Simulation summary

| Crystal | Case | Functional | Remark | Δω_harm (¹⁴N → ¹⁵N at the defect N) [cm⁻¹] | Change in harmonic vibrational frequency on ¹⁸O labelling of one ¹⁶O lying 1.25 Å from the N of the defect [cm⁻¹] |
|---|---|---|---|---|---|
| bixbyite scandium sesquioxide | N–vacancy complex (N_O–V_Sc), charge +4, C1 symmetry, local vibrational mode: the 2nd highest of 5 found about its light atoms | r²SCAN | its lab check passed, but had no case like this | -30.6 | -12.1 |